Simulation summary

r2SCAN gives F_i at a pure-edge threading dislocation with b = 1/3⟨11-20⟩ in GaN (P6<sub>3</sub>mc, no. 186) (Burgers vector 1/3⟨11-20⟩, line along [0001], glide plane (1-100), core structure: 8 ring, one defect per 10.4 Å of line) a distance between F and its closest neighboring atom at the core, charge -1 of 1.88 angstrom, a Löwdin charge on F at the dislocation core in charge state -1 of -0.40 e, a lowest-energy site to core center distance (q = -1) of 1.2 angstrom and a percentage excess in Voronoi volume, in the pristine core, at its preferred site in charge state -1 of 12.2 %.